Calculated properties

DFT-r2SCAN run on YCmH3 (Fd-3m, No. 227) finished: formation energy = -0.62 eV per atom
r2SCAN+U run on FeZnCs2O4 (I-4, No. 82) finished: volume = 18.0 Å³ per atom
DFT-r2SCAN run on CeFeO3 (Pnma) finished: formation energy = -2.77 eV per atom
r2SCAN+rVV10 run on TaBiBa2O6 (R-3, No. 148) finished: volume = 15.6 Å³ per atom